Simulation summary

compound; space group; case; lab value; functional; remark; result
Cd₅S₂SeTe₂(010) surface; Cm, monoclinic; slab thickness = 4.3 Å; -; r2SCAN meta-GGA; -; surface energy 0.28 J/m2
ScPb₂BiO₆(010) surface; P2₁/c, monoclinic; slab thickness = 8.8 Å; -; r2SCAN meta-GGA; -; surface energy 0.97 J/m2
HfZrIr₄Zn₂; P4/mmm, tetragonal; neutral Ir vacancy, 32-atom host supercell, chemical potentials taken from the elemental phases; -; HSE06 hybrid DFT; doubtful: it includes the strain energy of another functional's geometry; energy of formation 2.08 eV
Bi₂Se₃(0001) surface; R3̄c, rhombohedral; slab thickness = 9.7 Å; bulk Bi2Se3 (tetradymite, R-3m): band gap = 0.27 eV (298 K); HSE06 hybrid DFT; -; computed smallest valence-to-conduction band gap at the same k-point 1.453 eV
Cu₂ZnIn₂S₅; Cm, monoclinic; -; -; r2SCAN meta-GGA; -; formation energy per atom -0.71 eV per atom
Ru₂AgCu₃(010) surface; Amm2, orthorhombic; slab thickness = 5.0 Å; -; r2SCAN meta-GGA; -; DOS within ~0.2 eV of EF 1.040 states/eV per atom
HfZrSnS₆; R3, rhombohedral; sheet, 3-layer-thick film; -; HSE06+D3; -; "average nearest-neighbor distance 2.547 Å; distance between the outermost atomic planes 15.15 Å; mean layer spacing 6.126 Å"
Sr₄ZnIn; -; (110) film, ≈8 Å thick, In → Ga substitution at the outermost In sites; -; DFT (PBEsol); -; E_vac − EF 2.81 eV
Ca6GaAl; I4/mmm; (100) surface, 10.5 Å film; -; vdW-DF3-opt1; doubtful: it includes the strain energy of another functional's geometry; surface energy 0.64 J/m2
Y₅P₄S; -; (100) film, parent-cubic {310} orientation, thickness of about 9 Å, with replacement of the outermost yttrium by scandium; -; DFT (PBEsol); -; computed energy gap 0.00 eV
Ti₄TaRu₅(110) surface; P4/mmm, tetragonal; slab thickness = 6.5 Å; -; HSE06 hybrid DFT; doubtful: it includes the strain energy of another functional's geometry; surface energy 2.88 J/m2
MnFe6Pt3Ni4; P4mm; -; -; DFT-LDA; doubtful: it includes the strain energy of another functional's geometry; formation energy per atom 0.04 eV per atom
In₅AsSb₄; Cm, monoclinic; -; -; HSE12s+SOC; -; computed highest occupied to lowest unoccupied eigenvalue gap 0.048 eV
Fe2Mn; P-3m1; -; -; r2SCAN meta-GGA; -; "DOS within ~0.4 eV of EF 0.876 states/eV per atom; spin polarisation of the electronic states near the Fermi level 41.99 %; maximum site-projected spin moment 2.449 μ_B"
Ca₂Mg₃Au₂Ga; Cm, monoclinic; neutral Mg vacancy (next to 3 Au, 5 Ca and 4 Mg), cell size N_atoms = 48; -; vdW-DF-cx; -; DOS within ~0.4 eV of EF 0.487 states/eV per atom
Co3Ni2; R-3m; (10-11) surface, 4.2 Å film; -; MACE-MPA-0 (machine-learned potential); -; surface energy 2.43 J/m2
W₂B₃(100) surface; Imm2, orthorhombic; slab thickness = 6.1 Å; -; DFT (PBEsol); -; E_vac − EF 5.14 eV
CuCrGeS₄; C2/m, monoclinic; neutral Ge-on-S antisite defect (next to 1 Cr, 1 Cu and 2 Ge), cell size N_atoms = 28; -; r2SCAN meta-GGA; doubtful: the moment doesn't fit the electron count, so bands are partly filled on this k-mesh; "total spin moment ms of the cell 1.232 μ_B; maximum site-projected spin moment 2.891 μ_B"
MAX-phase Ti₂GaC; -; substitutional vanadium on the Ga site, substituted fraction x = 1/8; -; SevenNet-l3i5 (machine-learned potential); -; substitutional energy 2.12 eV
double perovskite Ca₂NiWO₆(010) surface; -; slab thickness = 8.3 Å; -; HSEsol; -; maximum site-projected spin moment 1.749 μ_B
CaCuF₅; C2/c, monoclinic; substitutional Na on the Ca site, substituted fraction x = 1/4; -; r2SCAN meta-GGA; not the ground state; "total spin moment ms of the cell 7 μ_B; maximum site-projected spin moment 1.124 μ_B"
CsK₂Au₂(100) surface; Cmc2₁, orthorhombic; slab thickness = 5.1 Å; -; HSE12s; -; E_vac − EF 1.77 eV
PdAu₆In₂(100) surface; C2/m, monoclinic; slab thickness = 8.9 Å; -; r2SCAN meta-GGA; doubtful; DOS within ~0.2 eV of EF 0.265 states/eV per atom
Ti₅Co₆Zn; Immm, orthorhombic; -; -; DFT (PBEsol); -; "longitudinal sound speed in the polycrystalline material 6.119 km/s; transverse elastic wave velocity in the polycrystal 3.087 km/s; Debye temperature (elastic) 444.8 K"